First-principles data

DFT-r2SCAN predicts that TaNb2C3 (space group I4/mmm) has an enthalpy of formation of -0.71 eV per atom.

SCAN predicts that SnAlMo6 (space group Pm-3, #200) (remark: doubtful: it includes the strain energy of another functional's geometry) has an enthalpy of formation of -0.10 eV per atom.

DFT-PBEsol predicts that W2AlHgO8 (space group C2/c, #15) has an enthalpy of formation of -2.03 eV per atom.

DFT-PBEsol predicts that Hf2SnBaO6 (space group P4/mmm, #123) has an enthalpy of formation of -3.01 eV per atom.

PET-OMAD-S (machine-learned potential) gives BiSbS3 (space group Immm, #71) an enthalpy of formation of -0.08 eV per atom.

DFT-PBEsol predicts that CoFeLi2O4 (space group I-4m2, #119) has an enthalpy of formation of -1.51 eV per atom.

DFT-PBE gives AlLuLa2O6 (space group R-3, #148) an enthalpy of formation of -3.40 eV per atom.

DFT-PBEsol gives Nb3SnPb2O9 (space group P4/mmm, #123) an enthalpy of formation of -2.05 eV per atom.

SevenNet-l3i5 (machine-learned potential) predicts that CuW (space group P4/mmm, #123) has an enthalpy of formation of 0.45 eV per atom.

PET-OMAD-S (machine-learned potential) gives ordered Ge0.75Sn0.25 (space group P-4m2, #115) an enthalpy of formation of 0.04 eV per atom.

DFT-PBE gives Ni6GeSi2 (space group P-62m, #189) (remark: doubtful: it includes the strain energy of another functional's geometry) an enthalpy of formation of -0.41 eV per atom.

PET-OMat-S (machine-learned potential) gives PbPtTh (space group P-62m, #189) an enthalpy of formation of -0.77 eV per atom.

DFT-PBEsol gives Cu2Ag2PCl (space group P4mm, #99) (remark: doubtful: it includes the strain energy of another functional's geometry) an enthalpy of formation of 0.05 eV per atom.

SevenNet-l3i5 (machine-learned potential) gives ordered Al0.5Ga0.5P (space group P4/mmm, #123) an enthalpy of formation of -0.22 eV per atom.

PET-OMAD-S (machine-learned potential) predicts that Zn6AlBi (space group R-3m) has an enthalpy of formation of 0.11 eV per atom.

DFT-PBE gives GeScSbTe4 (space group I-4m2, #119) an enthalpy of formation of -0.40 eV per atom.

MACE-MPA-0 (machine-learned potential) gives K3SbTe4 (space group I-43m) an enthalpy of formation of -0.69 eV per atom.

DFT-PBE predicts that defect chalcopyrite zinc gallium sulfide has an enthalpy of formation of -0.73 eV per atom.

DFT-r2SCAN gives GaIn2Sb3 (space group P3m1, #156) (remark: doubtful: it includes the strain energy of another functional's geometry) an enthalpy of formation of -0.22 eV per atom.

DFT-PBEsol predicts that WAsO4 (space group I4_1/a, #88) has an enthalpy of formation of -1.44 eV per atom.

DFT-r2SCAN predicts that AlBN2 (space group Amm2, #38) (remark: doubtful: it includes the strain energy of another functional's geometry) has an enthalpy of formation of -0.91 eV per atom.

DFT-PBE predicts that PbCo6Y12 (space group Im-3, #204) has an enthalpy of formation of -0.27 eV per atom.

MACE-MPA-0+D3(BJ) (machine-learned potential) gives ScSb3STe5 (space group R3m, #160) an enthalpy of formation of -0.43 eV per atom.

DFT (LDA) predicts that V6BiSb (space group P-6m2) (remark: doubtful: it includes the strain energy of another functional's geometry) has an enthalpy of formation of 0.05 eV per atom.